Within rev-vdW-DF2, BHOCH(CH2N(CH3)2)(CH3) adsorbed on Ni(111) is found to have a net Bader charge of the adsorbate of 0.00 e, a work function shift on adsorption at 1 adsorbate per 0.85 nm² of -1.44 eV and a maximum harmonic vibrational wavenumber of the adsorbate of 3063 cm-1. Within r2SCAN+rVV10, HCOOH/hydroxylated m-ZrO2(-111), bridging OH density 4.5 nm⁻² (coverage 0.75 per nm², intact) (remark: at best metastable, as a reacted form is lower in r2SCAN+rVV10; a bond of the surface opens) is found to have a net Bader charge of the adsorbate of -0.18 e and an adsorption-induced vacuum level shift of 0.20 eV. W(NtBu)2(NMe2)2 adsorbed on bare monoclinic HfO2(-111) (coverage 0.57 per nm², intact) was studied in r2SCAN+rVV10, where its net Bader charge of the adsorbate equals 0.05 e and its adsorption-induced vacuum level shift equals -1.13 eV. CH2NCH surface species on a CoSi2(111) slab with silicon termination was studied in rev-vdW-DF2, where its net Bader charge of the adsorbate equals -1.25 e, its work function shift on adsorption at 1 adsorbate per 1.12 nm² equals -0.64 eV and its maximum harmonic vibrational wavenumber of the adsorbate equals 3010 cm-1. Within r2SCAN+rVV10, RuO4 adsorbed on bare rutile TiO2(110) (coverage 0.87 per nm², intact) is found to have a net Bader charge of the adsorbate of -0.04 e and an adsorption-induced vacuum level shift of -0.52 eV. acac adsorbed on Ru(10-11) (acac: acetylacetonate) was studied in rev-vdW-DF2, where its net Bader charge of the adsorbate equals -1.07 e, its work function shift on adsorption at 1 adsorbate per 0.93 nm² equals -0.93 eV and its maximum harmonic vibrational wavenumber of the adsorbate equals 3044 cm-1. C2H5SH* on an otherwise adsorbate-free Ti(0001) facet (coverage 0.84 per nm², intact) was studied in r2SCAN+rVV10 (remark: the slab's magnetism is unchecked; the slab's magnetism is probably much exaggerated; at best metastable, as a reacted form is lower in r2SCAN+rVV10; some Bader basins are ill defined), where its net Bader charge of the adsorbate equals -0.56 e. Within rev-vdW-DF2, CH3CHI adsorbed on Mo(110) precovered with 2.3 acac per nm² (1.75 nm² cell, acac: acetylacetonate) (remark: an adsorbed state may be short-lived) is found to have a net Bader charge of the adsorbate of -0.41 e, a ΔΦ (after minus before adsorption) of -0.14 eV and a maximum harmonic vibrational wavenumber of the adsorbate of 3051 cm-1.